DFT results

CuSiTe2 in P3m1, No. 156; r2SCAN; atomic volume: 24.1 Å^3/atom
AsB8P in R3m, No. 160; r2SCAN+rVV10; ρ: 3.29 g/cm³; formation energy ΔEcp relative to the most competing phases: 33 meV per atom; cohesion energy: 5.95 eV atom⁻¹